First-principles data

compound; symmetry; theory; density [g/cm³]; energy above competing phases [meV/atom]; cohesive energy [eV/atom]; states at Fermi level [per eV per atom]
NiRhSi2Y2; Pmc2_1; r2SCAN; 6.24; 33; 5.56; 0.55